Calculated properties

* Se2W in R3m, rhombohedral, lattice parameters set to WS2 values: DD-r²SCANH+SOC theoretical E_gap 1.04 eV; vs measured: unstrained Se2W (phase not stated): band gap = 1.2 eV (layer-type structure)
* NbO4Y in F-43m, cubic: vdW-DF3-opt1 ν (Hill average) 0.438, longitudinal acoustic velocity (polycrystalline average) 6.056 km/s, transverse elastic wave velocity in the polycrystal 2.014 km/s, θD^el 214.9 K
* CuFeO6Sr2 in R-3, rhombohedral: PBEsol mass density 5.893 g/cc, average nearest-neighbor distance 2.015 Å, lattice parameter a 5.385 Å, lattice parameter c 13.15 Å, mean distance d_avg of the 6 nearest atoms from the Cu site 1.952 Å
* Be2Cd2HgS6Zn in Cm, monoclinic: r2SCAN V/N 20.6 A^3/atom